Computed values

ordered Hf₀.₅Zr₀.₅O₂ [Pc], substitutional silicon impurity at the hafnium site (Si_Hf), spin magnetic moments of 1 and 0 μB in charge states -1 and -2, respectively | HISS (remark: the host also self-traps holes; such values missed their lab check) | emission linewidth at 0 K for hole capture by the -2 charge state 0.65 eV